DFT results

* Mg2O in P-3m1: r2SCAN density ρ 2.67 g cm⁻³, decomposition energy (negative if stable) 29 meV atom⁻¹, atomization energy per atom 4.04 eV atom⁻¹, electronic DOS g(E_F) 0.12 per eV per atom
* Cu₃SiTe in P2₁: r2SCAN+rVV10 density ρ 6.63 g cm⁻³, decomposition energy (negative if stable) 71 meV atom⁻¹, atomization energy per atom 3.97 eV atom⁻¹, electronic DOS g(E_F) 0.19 per eV per atom
* (110)-oriented AsBrTe surface in F-43m: r2SCAN+rVV10 ionization potential (IP) 5.71 eV
* AlGa₂SbTe₆ in P1: r2SCAN+rVV10 density ρ 5.48 g cm⁻³, decomposition energy (negative if stable) 20 meV atom⁻¹, atomization energy per atom 3.10 eV atom⁻¹
* Co₅Mn₂Sn in Amm2: r2SCAN calculated energy band gap 0.00 eV
* GeW₂ in P2₁/m: r2SCAN V/N 18.4 Å^3/atom
* rock-salt CNb, compare: mixture: LDA against the same mixture relaxed again LDA decomposition energy (compound minus competing-phase mixture) 7 meV atom⁻¹
* Mn₄TiZr in F-43m: PBEsol largest atomic magnetic moment 0.68 μB, saturation magnetic polarisation J_s 0.36 T, absolute spin polarisation at the Fermi level 27 %, E(lowest non-FM order) − E(FM) 15 meV per magnetic atom
* infinite-layer CuO₂Sr in P4/mmm: HSE06 heat of formation -1.77 eV atom⁻¹
* chalcopyrite MgSiN2 in I-42d: r2SCAN+rVV10 V/N 10.5 Å^3/atom
* Au₂SbV in C2/m: r2SCAN+rVV10 V/N 19.2 Å^3/atom
* Tl4In2Se5 in P21/c: HSE06+D3 bulk modulus K at the HSE06 level 29 GPa, HSE06 shear modulus G 11 GPa, HSE06 Young's modulus 30 GPa, average elastic wave velocity v_m 1.34 km s⁻¹, G_min 4.9 GPa